{"formula": "interstitial C atom close to the interface between SiO2 and 4H-SiC(11-20)", "case": "0.9 Å into the amorphous SiO2 from interface 1, bonded to 1 C + 2 Si at charge +2, bonded to 1 C + 2 Si at charge -2", "xc": "HISS", "remark": "one site in one model; includes a wider rearrangement of the stack; the defect moves or rebonds away from this site; the same calculation in HSE06 missed its lab check", "(0/-1) charge transition level above the VBM of 4H-SiC [eV]": 2.73}
{"formula": "Si dangling bond back-bonded to three C atoms near the Al2O3/4H-SiC(0001) interface", "case": "0.9 Å into the 4H-SiC from interface 1, the Si face, (0001), of 4H-SiC against Al2O3", "xc": "r²SCAN", "remark": "one site in one model; the same calculation in HSE06 failed its lab check", "(+1/0) charge transition level above the VBM of 4H-SiC [eV]": 1.14, "(0/-1) charge transition level above the VBM of 4H-SiC [eV]": 2.12}